Task: estimate the r2SCAN+rVV10 result for the etch step *HfF3 + HF(g) → *HfF3-F + H (on 1 OH), where F is shared with Hf (HF splitting its H-F bond; once the site has reacted with 3 HF) on adsorbate-free m-HfO₂(001) (1.06 nm^2 surface supercell) (remark: the surface is metastable, as it has a lower form).
Answer: zero-point correction to the adsorption energy before reaction 0.08 eV and zero-point correction to the reaction energy (from the separated reactants to the product) 0.14 eV

Q: What does LAK on r2SCAN geometries give for F-doped α-Ga₂O₃ (R-3c) with 4.17% of the O sites substituted (2.6×10²¹ cm⁻³) (periodic dopants in charge state q = 0, undoped lattice parameters from r2SCAN, w/o SOC) (remark: the same calculation in HSE06 missed its lab check)?
A: The optical effective mass (undoped host with as many electrons in rigid bands) is 0.533 m_e and the unscreened plasma energy (undoped host with as many electrons in rigid bands) is 2.59 eV.